Simulation summary

HfZrNiCo (#216) by r2SCAN+rVV10 (remark: doubtful: a missing or small moment may come from starting with too little spin, or none) => formation energy -0.3 eV per atom
MgTa2Pt4Zn (R-3m) by r2SCAN+SOC => formation energy -0.6 eV per atom
ordered Y3Sc0.5In0.5N4 (#10) by DFT (r2SCAN) => formation energy -1.8 eV per atom
IrCu5 (#65) by SevenNet-0 (machine-learned potential) => formation energy 0.1 eV per atom
Ti2Al (#63) by MS-PBEl => formation energy -0.3 eV per atom
Hf3MoN3 (R3m) by DFT-PBEsol => formation energy -1.2 eV per atom
Hf2Ga3Si (#70) by DFT-PBEsol => formation energy -0.3 eV per atom
MgBi2O6 (#136) by TM => formation energy -1.4 eV per atom